Relaxed structures from a DFT study of the gas-phase ligand exchange Zr(N(CH3)2)4 + Al(CH3)3 → Zr(N(CH3)2)3(CH3) + Al(N(CH3)2)(CH3)2

They can include metastable forms and fragments. Learned potentials proposed many of the starting structures.

A free molecule (7 C, 21 H, 3 N and 1 Zr atoms, singlet), relaxed in ωB97X-D3(BJ):
32
pbc="F F F"
Zr -0.236 0.148 0.047
C -2.125 1.336 0.424
H -2.769 1.386 -0.473
H -1.906 2.379 0.721
H -2.736 0.894 1.233
C -1.446 -2.311 0.959
H -1.453 -1.551 1.766
H -0.92 -3.2 1.359
H -2.502 -2.591 0.78
N -0.807 -1.781 -0.232
C -0.772 -2.713 -1.335
H -0.28 -2.253 -2.206
H -0.208 -3.632 -1.08
H -1.789 -3.026 -1.644
C 1.861 1.635 -1.895
H 1.678 2.661 -2.272
H 2.468 1.108 -2.657
H 2.471 1.715 -0.981
N 0.629 0.937 -1.614
C -0.238 0.794 -2.769
H -1.17 0.262 -2.491
H -0.545 1.772 -3.187
H 0.236 0.209 -3.581
C 1.433 -0.51 2.724
H 1.122 -1.548 2.523
H 2.54 -0.497 2.774
H 1.055 -0.23 3.727
N 0.933 0.37 1.695
C 1.298 1.762 1.888
H 2.395 1.914 1.88
H 0.904 2.17 2.839
H 0.879 2.389 1.077

The products' complex (1 Al, 11 C, 33 H, 4 N and 1 Zr atoms, singlet), relaxed in ωB97X-D3(BJ):
50
pbc="F F F"
Zr -0.363 0.207 0.697
C -1.006 -2.269 -1.259
H -0.027 -2.589 -0.877
H -1.144 -2.756 -2.243
H -1.773 -2.664 -0.569
N -1.088 -0.807 -1.365
C -2.408 -0.455 -1.897
H -3.215 -0.791 -1.222
H -2.583 -0.927 -2.884
H -2.501 0.631 -2.022
C 2.102 1.664 -0.781
H 2.591 1.878 0.183
H 2.878 1.638 -1.568
H 1.418 2.49 -1.015
N 1.37 0.396 -0.724
C 2.27 -0.671 -0.274
H 3.126 -0.797 -0.96
H 1.746 -1.639 -0.247
H 2.663 -0.46 0.738
C 0.652 2.791 1.997
H 0.059 3.305 2.78
H 0.248 3.118 1.025
H 1.691 3.171 2.068
N 0.579 1.351 2.136
C 1.124 0.913 3.404
H 0.594 1.376 4.261
H 2.196 1.179 3.508
H 1.036 -0.18 3.502
C 0.028 -2.706 2.071
H 0.928 -2.807 1.446
H 0.349 -2.788 3.129
H -0.627 -3.574 1.857
N -0.636 -1.453 1.814
C -1.797 -1.227 2.656
H -2.597 -1.972 2.482
H -2.236 -0.231 2.452
H -1.536 -1.244 3.732
Al 0.372 -0.028 -2.341
C -0.192 1.68 -3.147
H 0.666 2.226 -3.576
H -0.687 2.367 -2.437
H -0.904 1.516 -3.975
C 1.353 -1.326 -3.451
H 0.747 -1.645 -4.318
H 2.275 -0.88 -3.865
H 1.653 -2.245 -2.918
C -2.119 1.611 0.532
H -1.964 2.29 -0.328
H -3.08 1.096 0.361
H -2.23 2.242 1.431

The reactants' complex (1 Al, 11 C, 33 H, 4 N and 1 Zr atoms, singlet), relaxed in ωB97X-D3(BJ):
50
pbc="F F F"
Zr -0.471 0.196 -0.004
C -1.252 2.049 2.349
H -1.698 1.087 2.643
H -0.559 2.357 3.158
H -2.067 2.8 2.311
N -0.568 1.934 1.076
C 0.004 3.197 0.664
H 0.735 3.58 1.405
H -0.772 3.976 0.531
H 0.536 3.098 -0.294
C -2.048 -0.118 -2.647
H -2.904 0.519 -2.949
H -1.629 -0.565 -3.571
H -2.443 -0.939 -2.03
N -1.047 0.639 -1.92
C -0.537 1.738 -2.71
H 0.231 2.301 -2.158
H -0.071 1.387 -3.652
H -1.338 2.454 -2.982
C 2.627 1.112 0.43
H 3.677 0.766 0.48
H 2.237 1.185 1.454
H 2.635 2.127 -0.002
N 1.803 0.199 -0.369
C 2.281 0.182 -1.755
H 1.632 -0.447 -2.378
H 3.314 -0.211 -1.819
H 2.288 1.196 -2.19
C -2.262 -2.214 1.302
H -1.323 -2.777 1.39
H -2.704 -2.133 2.316
H -2.961 -2.817 0.688
N -2.022 -0.919 0.72
C -3.235 -0.13 0.579
H -3.014 0.854 0.125
H -3.718 0.068 1.556
H -3.98 -0.625 -0.074
Al 1.728 -1.573 0.396
C 0.39 -2.412 -0.848
H 0.945 -2.626 -1.778
H 0.161 -3.389 -0.387
H -0.59 -2.029 -1.175
C 3.44 -2.515 0.531
H 3.317 -3.512 0.989
H 4.169 -1.967 1.153
H 3.907 -2.674 -0.456
C 0.868 -1.123 2.159
H -0.002 -0.48 2.368
H 0.604 -2.098 2.605
H 1.687 -0.708 2.771
